Cr$_{2}$Te$_{2}$BrI (Pmm2), spin-paired calculation by MS0 -> D(E) averaged from about 0.4 eV below to about 0.4 eV above E$_{F}$ 1.021 states/eV per atom
B$_{5}$AlSb$_{3}$As$_{3}$ (P3m1) by mTASK -> D(E) averaged from about 0.4 eV below to about 0.4 eV above E$_{F}$ 0.173 states/eV per atom
TiMo$_{3}$Al$_{8}$ (Pm) by DFT (PBEsol) -> D(E) averaged from about 0.4 eV below to about 0.4 eV above E$_{F}$ 0.568 states/eV per atom
Sr$_{2}$Mg$_{2}$ZnHg$_{3}$Si$_{4}$ (Cm), cell parameters taken from Sr$_{2}$Mg$_{2}$ZnCu$_{3}$Si$_{4}$ by DFT (r2SCAN) -> D(E) averaged from about 0.4 eV below to about 0.4 eV above E$_{F}$ 0.148 states/eV per atom, Hill-averaged shear modulus G$_{H}$ 47.65 GPa, VRH Young's modulus 125.1 GPa, ν$_{H}$ 0.312, longitudinal sound velocity v$_{l}$ (polycrystalline) 4.839 km/s, aggregate shear-wave velocity V$_{S}$ 2.528 km/s
Cr$_{2}$NiAu (P4/mmm) by HSE03 -> D(E) averaged from about 0.4 eV below to about 0.4 eV above E$_{F}$ 0.557 states/eV per atom, spin polarisation near the Fermi level -15.70 %, maximum local spin moment 3.507 Bohr magnetons
Nb$_{4}$CoPt$_{3}$Al$_{4}$ (Pm), uniaxial strain ε = -1.6% along [010] by DFT (r2SCAN) -> D(E) averaged from about 0.4 eV below to about 0.4 eV above E$_{F}$ 0.547 states/eV per atom, energy relative to the unstrained structure 1.067 meV/atom, applied uniaxial stress (σ > 0 for tension) -1.373 GPa
Ta$_{3}$TiMn$_{8}$W$_{4}$ (Pm-3m) by rMS-RPBEl -> D(E) averaged from about 0.4 eV below to about 0.4 eV above E$_{F}$ 0.571 states/eV per atom
Fe2AgGa3 (P4/mmm), spins alternating (100) planes by EV93 -> D(E) averaged from about 0.4 eV below to about 0.4 eV above E$_{F}$ 0.758 states/eV per atom, maximum local spin moment 0.870 Bohr magnetons
Ga$_{3}$B$_{5}$N$_{6}$As$_{2}$ (Pmm2) by vdW-DF-cx -> D(E) averaged from about 0.4 eV below to about 0.4 eV above E$_{F}$ 0.223 states/eV per atom
Ti$_{3}$C$_{2}$As (P6$_{3}$/mmc) by OFR2 -> D(E) averaged from about 0.4 eV below to about 0.4 eV above E$_{F}$ 0.432 states/eV per atom
RuIr$_{3}$O$_{8}$ (Immm) by MS2 -> D(E) averaged from about 0.4 eV below to about 0.4 eV above E$_{F}$ 0.459 states/eV per atom
Mn$_{3}$Zn$_{11}$ (Immm) by optPBE-vdW -> D(E) averaged from about 0.4 eV below to about 0.4 eV above E$_{F}$ 0.516 states/eV per atom, spin polarisation near the Fermi level -29.29 %, maximum local spin moment 3.173 Bohr magnetons